First-principles data

| formula | case | theory | remark | reactive adsorption energy from the gas (negative if exothermic) [eV] |
|---|---|---|---|---|
| HfCp2Me2 adsorbed on dried amorphous SiO2, with strained, exposed Si and 1.4 free OH per nm² | coverage 0.69 per nm², reacted: split into HfC11H13 (on O) and CH3 (on Si), 1 Hf-C bond opened | HSE06-D3//r2SCAN+rVV10 | the same calculation in r2SCAN+rVV10 missed its lab check; one small patch, and a learned potential made the glass; the surface is metastable, as it has a lower form; other products may be lower | -4.35 |
| XeF₂ on an otherwise clean Ru(0001) surface | coverage 0.99 per nm², reacted: split into Xe (on Ru) and 2 × F (on Ru), 2 Xe-F bonds opened | r2SCAN+rVV10 | this method missed its lab check | -5.58 |
| PCl₃ adsorbed on OH-terminated amorphous Al₂O₃ (7.2 OH nm⁻²) | coverage 0.90 per nm², reacted: split into PCl2 (on O) and HCl (with H from the surface, unbound), 1 P-Cl bond opened | ωB97M-V//r2SCAN+rVV10 | not checked against measurements; one small patch, and a learned potential made the glass; the surface is metastable, as it has a lower form; other products may be lower | -1.68 |
| HCl adsorbed on amorphous HfO2 with 6.7 F per nm² | coverage 0.84 per nm², reacted: split into Cl (on Hf) and H (on O), 1 Cl-H bond opened | r2SCAN+rVV10 | not checked against measurements; one small patch, and a learned potential made the glass; the surface is metastable, as it has a lower form; other products may be lower | -1.43 |
| GaMe3 adsorbed on bare rutile TiO2(110) | coverage 0.87 per nm², reacted: split into GaC2H6 (on O) and CH3 (on O), 1 Ga-C bond opened | HSE06-D3//r2SCAN+rVV10 | not checked against measurements; electrons probably enter the slab's conduction band, so it's sensitive to the cell and method; depends on the slab's thickness; other products may be lower | -1.06 |
| PH₃ adsorbed at the bare (0001) face of β-Si₃N₄ | coverage 0.67 per nm², reacted: split into PH2 (on Si) and H (on N), 1 P-H bond opened | RPBE-D3//r2SCAN+rVV10 | not checked against measurements; the surface is metastable, as it has a lower form; other products may be lower | -1.92 |
| B₂H₆ adsorbed on the clean, buckled-dimer Si(100)-p(2×2) surface | coverage 0.85 per nm², reacted: 1 of its B on 1 Si, 1 of its H on 1 Si, rearranged, and in the adsorbate 1 B-H bond opened | ωB97M-V//r2SCAN+rVV10 | the same calculation in r2SCAN+rVV10 missed its lab check; other products may be lower | -1.33 |
| SiMe3F adsorbed on bare Co(0001) | coverage 1.19 per nm², reacted: split into SiC2H6F (on Co) and CH3 (on Co), 1 Si-C bond opened | r2SCAN+rVV10 | this method missed its lab check; other products may be lower | -0.91 |
| Si₂H₆ on an otherwise clean Ta(110) surface | coverage 0.81 per nm², reacted: split into Si2H2 (on Ta) and 4 × H (on Ta), 4 Si-H bonds opened | r2SCAN+rVV10 | this method missed its lab check | -7.57 |
| phenol adsorbed on hydroxylated monoclinic ZrO2(-111), with 4.5 bridging OH per nm² | coverage 0.75 per nm², reacted: split into C6H5O (on Zr) and H (on O), 1 O-H bond opened | ωB97M-V//r2SCAN+rVV10 | not checked against measurements; other products may be lower | -1.94 |
| O₃ on unpassivated GaN(10-10) | coverage 1.01 per nm², reacted: split into O2 (on Ga) and O (on N), 1 O-O bond opened | ωB97M-V//r2SCAN+rVV10 | not checked against measurements; other products may be lower | -3.28 |
| SiH3(NMe2) adsorbed on Mo(110), with half a layer of O in threefold hollows (2×1) | coverage 0.89 per nm², reacted: split into SiC2H8N (on Mo and O) and H (on Mo), 1 Si-H bond opened | r2SCAN+rVV10 | not checked against measurements; other products may be lower | -2.04 |
| adsorbed SiH₂ on the Si₀.₅Ge₀.₅(100)-2×1 surface with singly H-terminated dimers (one H per dimer atom) | coverage 0.82 per nm², reacted: its Si on 1 Ge and 1 Si, inserted into a surface bond, and in the surface 1 Ge-Si bond opened | r2SCAN+rVV10 | not checked against measurements; one random arrangement of the alloy | -3.27 |
| InMe3 adsorbed on fluorinated wurtzite ZnO(10-10), with 11.9 F per nm² | coverage 0.75 per nm², reacted: split into InC2H6 (on F and O) and CH3 (on Zn), 1 In-C bond opened | r2SCAN+rVV10 | not checked against measurements; the surface is metastable, as it has a lower form; other products may be lower | -1.88 |
| BiCl3 adsorbed on bare Cu(111) | coverage 1.14 per nm², reacted: split into Bi (on Cu) and 3 × Cl (on Cu), 3 Bi-Cl bonds opened | r2SCAN+rVV10 | this method missed its lab check; other products may be lower | -3.99 |
| SiMeCl3 adsorbed on bare Rh(111) | coverage 1.01 per nm², reacted: split into SiCH3Cl2 (on Rh) and Cl (on Rh), 1 Si-Cl bond opened | vdW-DF2 | the same calculation in r2SCAN+rVV10 missed its lab check; other products may be lower | -1.40 |